{"formula": "YCa2SbO6", "sg": "Pc, No. 7", "xc": "r2SCAN meta-GGA", "E_form [eV atom⁻¹]": -2.93}
{"formula": "RbCoSe2O8", "sg": "P-1, No. 2", "xc": "HSE06 hybrid DFT", "computed Eg (direct) [eV]": 2.91}
{"formula": "Ti8C3N4", "sg": "C2/m, No. 12", "xc": "r2SCAN meta-GGA", "abs. cross section per particle volume (small sphere in water, 400–700 nm) [μm²/μm³]": 18, "abs. cross section per particle volume (small sphere in water, 700–1350 nm) [μm²/μm³]": 5.9}
{"formula": "Ti4CdON2", "sg": "P-6m2, No. 187", "xc": "r2SCAN meta-GGA", "E_form [eV atom⁻¹]": -1.72}
{"formula": "Pd5In2", "sg": "Pnma", "xc": "r2SCAN meta-GGA", "Pd–In nearest-neighbor distance [angstrom]": 2.69, "shortest Pd–Pd distance [angstrom]": 2.79}
{"formula": "Hf2N2S", "sg": "P63/mmc, No. 194", "xc": "r2SCAN meta-GGA", "pressure coefficient of the band gap dE_g/dP [meV/GPa]": 0.4, "computed derivative of the band gap with respect to ln V [eV]": -0.08, "computed change in the smallest direct energy gap per unit volumetric strain [eV]": -0.90, "B [GPa]": 179}
{"formula": "UEu3S6", "sg": "R-3, No. 148", "xc": "HSE06 hybrid DFT", "computed band gap Eg [eV]": 0.00}
{"formula": "Np2PaO6", "sg": "Immm, No. 71", "xc": "r2SCAN meta-GGA", "magnetic moment per atom [μB per atom]": 0.00}